Computed values

Within hybrid DFT (HSE06), near-interface W_Ga in an a-Al<sub>2</sub>O<sub>3</sub>/a-InGa<sub>3</sub>Zn<sub>2</sub>O<sub>8</sub> stack (4-coordinated site (all O) in amorphous InGa<sub>3</sub>Zn<sub>2</sub>O<sub>8</sub>, 0.6 Å away from interface 1) (remark: one site in one model; one charge is only metastable; the glass itself may hold the carrier; includes a wider rearrangement of the stack; not converged with the cell's size) is found to have a (+2/+1) charge transition level above the VBM of amorphous InGa<sub>3</sub>Zn<sub>2</sub>O<sub>8</sub> of 3.19 eV, an energy from the +2/+1 transition level up to the amorphous InGa<sub>3</sub>Zn<sub>2</sub>O<sub>8</sub> CBM of -0.33 eV, a (+2/+1) charge transition level above the VBM of amorphous Al<sub>2</sub>O<sub>3</sub> of 2.94 eV and an energy from the +2/+1 transition level up to the amorphous Al<sub>2</sub>O<sub>3</sub> CBM of 2.50 eV.